Simulation summary

Gd3InO6 (space group R-3) by r2SCAN shifted to the HSE06 gap -> RI at 589 nm (polarization ⊥ c) 1.99, real part of the refractive index for E ∥ c at 589 nm 1.98